We ran DFT-r2SCAN on LiLaF$_4$ (space group I4$_1$/a) and found that its density is 4.48 g cm⁻³, its signed distance to the hull of all other phases (positive above) is 43 meV atom⁻¹ and its atomization energy per atom is 5.52 eV atom⁻¹.

We ran DFT-r2SCAN on Rb$_2$Cu$_2$SnTe$_4$ (space group C2/c) and found that its density is 5.13 g cm⁻³, its signed distance to the hull of all other phases (positive above) is 29 meV atom⁻¹ and its atomization energy per atom is 2.98 eV atom⁻¹.

We ran DFT-r2SCAN on ZrTa2B4 (space group Immm) and found that its density is 10.91 g cm⁻³, its signed distance to the hull of all other phases (positive above) is 28 meV atom⁻¹, its atomization energy per atom is 7.56 eV atom⁻¹ and its DOS at the Fermi level is 0.14 per eV per atom.

When Y3NiAl3Ge2 (space group P-62m) is calculated with DFT-r2SCAN, the density is 5.28 g cm⁻³, the signed distance to the hull of all other phases (positive above) is -15 meV atom⁻¹, the atomization energy per atom is 4.76 eV atom⁻¹ and the DOS at the Fermi level is 0.46 per eV per atom.

When rhombohedral FeF3 (space group R-3c) is calculated with r2SCAN+U, the density is 3.66 g cm⁻³ and the signed distance to the hull of all other phases (positive above) is -275 meV atom⁻¹. Experiment gives FeF3 (R-3c) a density of 3.52 g/cm³ (D0_12).

When Ca$_3$NF$_3$ (space group Pm$\bar{3}$m) is calculated with r2SCAN+rVV10, the density is 2.94 g cm⁻³, the signed distance to the hull of all other phases (positive above) is 42 meV atom⁻¹ and the atomization energy per atom is 5.13 eV atom⁻¹.

When Ba2GdMoO6 (space group C2/m) is calculated with r2SCAN+U, the density is 6.83 g cm⁻³ and the signed distance to the hull of all other phases (positive above) is -18 meV atom⁻¹.

When ZnSn$_2$As$_2$ (space group R$\bar{3}$m) is calculated with r2SCAN+rVV10, the density is 6.67 g cm⁻³, the signed distance to the hull of all other phases (positive above) is 148 meV atom⁻¹, the atomization energy per atom is 3.00 eV atom⁻¹ and the DOS at the Fermi level is 0.26 per eV per atom.